crystal, system, theory, remark, thermodynamically stable charge state with EF at the valence band maximum of amorphous Si₃N₄ [e], stable charge q with the Fermi energy at the amorphous Si₃N₄ conduction-band edge [e]
an O vacancy near the interface of SiO2 on Si3N4 (model 2), "3.2 Å into the amorphous SiO2 from interface 1, at a site bonded to 2 Si", r2SCAN, one site in one model; shallow levels aren't counted, 0.00, -1